{"formula": "amorphous InGaZnO4", "case": "H atom (neighbours Zn at 1.72 Å (which has 3 O), Zn at 1.81 Å (4 O); nearest O at 2.46 and 2.49 Å; H at 2.21 Å) with the most spin in its sphere at an O vacancy holding two H (charge +1; as two H on metals; the missing O was bonded to 1 Ga and 3 Zn; nearest metals Zn at 1.8 Å, Zn at 1.9 Å, Zn at 2.6 Å, Ga at 3.1 Å and In at 3.4 Å)", "xc": "LAK on r2SCAN geometries", "remark": "a learned potential made the glass; the structure isn't a minimum in HSE06; this form is never the stable one in HSE06", "¹H isotropic hyperfine parameter a [MHz]": 705, "principal value of A(¹H) with the smallest magnitude [MHz]": 704, "second-strongest principal hyperfine coupling to the hydrogen-1 nucleus [MHz]": 706, "strongest principal hyperfine coupling to the hydrogen-1 nucleus [MHz]": 707}